Compound	Case	Method	Remark	VBM of the upper half of the slab vs. vacuum [eV]	Conduction band edge of the slab's upper half on the absolute (vacuum) scale [eV]
β-Si3N4(0001) (F: 6.0 nm⁻², NH: 6.0 nm⁻²) plus 5.3 adsorbed HF per nm²	cell area 1.50 nm²	r2SCAN+rVV10	a rebuilt layer, which a real surface needn't reach	-6.07	-0.94
a rearranged form of bare monoclinic HfO2(001), after replacing 5.7 O per nm² by 2 Br each	1.05 nm² cell	HSE06//r2SCAN+rVV10	a rebuilt layer, which a real surface needn't reach	-7.96	-3.65
SiO2(0001) α-quartz slab, initially clean with siloxane termination, following replacement of oxygen by fluorine (3.5 O nm⁻², 2 F for each)	cell area 1.44 nm²	HSE06//r2SCAN+rVV10	a rebuilt layer, which a real surface needn't reach	-10.37	-1.96
initially bare bixbyite Y2O3(111) surface after replacement of 3.1 O/nm² with Cl (2 Cl per O replaced)	cell area 1.94 nm²	r2SCAN+rVV10	a rebuilt layer, which a real surface needn't reach	-7.62	-3.00
restructured amorphous InGaZnO4 surface bearing OH groups following uptake of 0.9 HF per nm²	cell area 1.16 nm²	HSE06//r2SCAN+rVV10	one patch of a glass that a learned potential made	-7.43	-4.03
a rearranged form of hydroxylated hexagonal La2O3(0001), with OH, after replacing 0.8 OH per nm² by Cl	1.20 nm² cell	HSE06//r2SCAN+rVV10	-	-5.55	-0.90
hydroxylated bixbyite In2O3(111), with 3.4 bridging OH per nm²	cell area 1.78 nm²	HSE06//r2SCAN+rVV10	-	-6.43	-3.70
hydroxylated β-Ga2O3(010), with 5.8 terminal OH and 5.8 bridging OH per nm², after adsorbing 1.5 HCl per nm²	1.37 nm² cell	HSE06//r2SCAN+rVV10	-	-7.87	-3.17
AlN(10-10), with one NH2 on each top Al and one H on each top N, after adsorbing 8.6 HF per nm²	cell area 0.93 nm²	HSE06//r2SCAN+rVV10	a rebuilt layer, which a real surface needn't reach	-5.86	-0.82
bare rutile SnO2(110)	1.29 nm² cell	HSE06//r2SCAN+rVV10	sensitive to the slab's thickness	-8.66	-6.23
partially F-substituted Si(111):H (one H per top Si atom, 2.6 H nm⁻² exchanged for F)	cell area 1.15 nm²	HSE06//r2SCAN+rVV10	r2SCAN+rVV10 missed its lab check on level shifts	-5.78	-4.10
Si0.5Ge0.5(100)-(2×1), with one H on each dimer atom, after adsorbing 6.5 O per nm²	1.23 nm² cell	HSE06//r2SCAN+rVV10	a rebuilt layer, which a real surface needn't reach; one random arrangement of the alloy; r2SCAN+rVV10 missed its lab check on level shifts	-5.53	-3.40